DFT results

According to DFT (HSE06), manganese tungstate (MnWO₄) (space group No. 13) (start: HSE06) has an energy gap Eg of the HSE06 starting point for one-shot GW of 3.26 eV.